DFT results

DD-PBE0 on HSE06 geometries run on β-gallium sesquioxide, Cr-on-Ga substitution, charge +1, spin 1, on the Ga site with 6 O at a mean 2.00 Å, about Cs symmetry, nucleus: Ga with 6 O at 1.93 to 2.12 Å, 3.14 Å from the atom with the most spin, mean of 2 alike finished: quadrupole coupling eQVzz/h of ⁶⁹Ga = 10.4 MHz, net spin on the atom (in its Voronoi cell) = 0.002 electrons
DD-PBE0 on HSE06 geometries run on wurtzite gallium mononitride, Ge-on-N substitution, charge 0, spin 1/2, about C1 symmetry, nucleus: Ga with 4 N at 1.93 to 1.95 Å, 5.0 Å from the atom with the most spin finished: quadrupole coupling eQVzz/h of ⁶⁹Ga = -6.96 MHz, net spin on the atom (in its Voronoi cell) = 0.007 electrons
HSE06 run on indium gallium zinc oxide (P2/m), defect pair of a H interstitial defect and an In vacancy defect, Ga and Zn ordered in rows, charge -1, spin 1/2, on the In site with 6 O at a mean 2.19 Å, about Cs symmetry, nucleus: Ga with 5 O at 1.87 to 2.17 Å, 3.7 Å from the atom with the most spin, mean of 2 alike finished: quadrupole coupling eQVzz/h of ⁶⁹Ga = 10.3 MHz, field-gradient asymmetry η = 0.18, net spin on the atom (in its Voronoi cell) = -0.001 electrons